Calculated properties

Cr2Mn3Al in P4/mmm, (110) surface, 5.9 Å film by r²SCAN (remark: doubtful) → surface energy γ 1.23 J/m^2
Ba4 In2 O1 (001) surface in I41/amd, tetragonal, 22.8 Å film by BEEF-vdW (remark: doubtful: it includes the strain energy of another functional's geometry) → surface energy γ 0.48 J/m^2
BaZnAl2 in R-3m, (11-20) surface, 8.6 Å film by HSE (remark: doubtful: it includes the strain energy of another functional's geometry) → surface energy γ 0.62 J/m^2
Lu1 Zn2 (110) surface in Imma, orthorhombic, 9.1 Å film by HISS (remark: doubtful: it includes the strain energy of another functional's geometry) → surface energy γ 1.54 J/m^2
Ag1 Rh2 Sn4 (10-11) surface in R-3m, rhombohedral, 7.3 Å film by r2SCAN+D3(BJ) → surface energy γ 1.08 J/m^2
Al1 Mn2 Ti1 (110) surface in Fm-3m, cubic, 4.2 Å film by PBEsol+SOC (remark: doubtful: it includes the strain energy of another functional's geometry) → surface energy γ 2.41 J/m^2
Ge1 Ni1 Ta2 (100) surface in P21/m, monoclinic, 9.6 Å film by r²SCAN → surface energy γ 2.56 J/m^2
As2 Pt1 Rb4 (11-20) surface in R-3m, rhombohedral, 8.7 Å film by GGA-PBEsol → surface energy γ 0.28 J/m^2
Hf1 In1 Ir1 (10-10) surface in P-62m, hexagonal, 8.8 Å film by r2SCAN+SOC → surface energy γ 1.90 J/m^2
Ga2 Ti2 Y1 (100) surface in I4/mmm, tetragonal, 4.0 Å film by r²SCAN → surface energy γ 1.61 J/m^2
Sb5 Sc6 Te1 (010) surface in C2/m, monoclinic, 18.5 Å film by PET-MAD-S 1.6 (machine-learned potential) → surface energy γ 1.18 J/m^2
RhAuIn4 in P4/mmm, (101) surface, 14.8 Å film by BLYP (remark: doubtful: it includes the strain energy of another functional's geometry) → surface energy γ 0.37 J/m^2
Al1 Sc1 Zr1 (110) surface in I4mm, tetragonal, 11.1 Å film by r²SCAN → surface energy γ 1.56 J/m^2
RbMgAgTe2 in I-4m2, (100) surface, 6.7 Å film by SOGGA → surface energy γ 0.50 J/m^2
Cu1 Mg3 Sr1 (001) surface in P21/m, monoclinic, 13.7 Å film by HISS (remark: doubtful: it includes the strain energy of another functional's geometry) → surface energy γ 0.71 J/m^2
Mo1 Ti1 (001) surface in Pmmn, orthorhombic, 8.9 Å film by EAM (force field) → surface energy γ 1.50 J/m^2
Hf1 O4 W1 (100) surface in P4/nmm, tetragonal, 5.3 Å film by LDA (remark: doubtful: the cells may differ in a second way, such as a distortion that only some of them made, so their differences needn't come from the stated change) → surface energy γ 2.17 J/m^2
As3 B1 Ga4 Sb2 (11-20) surface in R3m, rhombohedral, 8.0 Å film by HISS (remark: doubtful: it includes the strain energy of another functional's geometry) → surface energy γ 0.67 J/m^2
La1 Pd4 Sn2 (001) surface in P42/mnm, tetragonal, 10.6 Å film by HSE (remark: doubtful: it includes the strain energy of another functional's geometry) → surface energy γ 1.30 J/m^2
Mn5 Nb6 Ru1 (001) surface in Immm, orthorhombic, 19.4 Å film by HISS (remark: doubtful: it includes the strain energy of another functional's geometry) → surface energy γ 3.62 J/m^2
Cd1 F6 Mg1 Rb2 (110) surface in Fm-3m, cubic, 6.0 Å film by BLYP+D3(BJ) (remark: doubtful: it includes the strain energy of another functional's geometry) → surface energy γ 1.16 J/m^2
Ta2Pd in Fmmm, (110) surface, 13.8 Å film by MACE-MPA-0 (machine-learned potential) → surface energy γ 2.38 J/m^2
HfTi4C5 in I4/mmm, (110) surface, 8.7 Å film by r²SCAN → surface energy γ 1.73 J/m^2
Ba2 Ga1 Pt1 (11-20) surface in R3m, rhombohedral, 9.0 Å film by PET-OMAD-S (machine-learned potential) → surface energy γ 0.44 J/m^2